Simulation summary

When a Hf_Al center in titanium trialuminide [I4/mmm] (most stable of the symmetry-inequivalent sites, chemical-potential limits from the pure elements or the onset of spontaneous vacancies, other compounds neglected) is calculated with DFT (r2SCAN) (remark: not checked against measurements), the heat of solution of bulk hafnium at the Ti-rich limit is -0.04 eV and the heat of solution of bulk hafnium at the Al-rich limit is 0.54 eV.